| Compound | Symmetry | Case | Functional | Result |
|---|---|---|---|---|
| HfRh2Sn2 | I4/mmm, No. 139 | neutral Hf-site vacancy, Hf-rich | r²SCAN | energy of formation 1.7 eV |
| Hf2Sb2H | C2/m | - | r²SCAN | B0 107 GPa |
| pyrite RuS2 | - | (100) slab | band alignment (HSE06, as a correction to r²SCAN+rVV10) | HSE06 driving force for photocatalytic H₂ evolution at pH 7 -0.06 eV; band-edge overpotential for oxygen evolution χ(O₂) at pH 7 (HSE06) 0.71 eV; HSE06 limiting driving force for water splitting at pH 7 on the most stable surface -0.06 eV |
| TiAl3-type Pd3Tl | - | - | r²SCAN | enthalpy of formation -0.2 eV per atom |